## layer of atomic nitrogen on the (100) surface of rhodium, nitrogen coverage 10.4 nm⁻²
BEEF-vdW on rescaled rev-vdW-DF2 geometries results
remark: the same calculation in rev-vdW-DF2 missed its lab check on pure metals; metastable, as a structure with two adatoms bonded lies lower
per-N average adsorption energy relative to gaseous NH₃ minus 3/2 gaseous H₂, negative if exothermic: 1.02 eV

## adsorbed layer of atomic nitrogen on the Si-terminated TaSi₂(101̄2) surface, nitrogen coverage 9.8 nm⁻²
r2SCAN+rVV10 on rescaled rev-vdW-DF2 geometries results
remark: the same calculation in rev-vdW-DF2 missed its lab check on pure metals; the layer reconstructs the surface, and other reconstructions may be lower
per-N average adsorption energy relative to gaseous NH₃ minus 3/2 gaseous H₂, negative if exothermic: -0.06 eV

## adsorbed layer of atomic nitrogen on the Sc-terminated ScSi(010) surface, axes c < a < b, 10.3 N atoms/nm²
r2SCAN+rVV10 on rescaled rev-vdW-DF2 geometries results
remark: the same calculation in rev-vdW-DF2 missed its lab check on pure metals
per-N average adsorption energy relative to gaseous NH₃ minus 3/2 gaseous H₂, negative if exothermic: -0.43 eV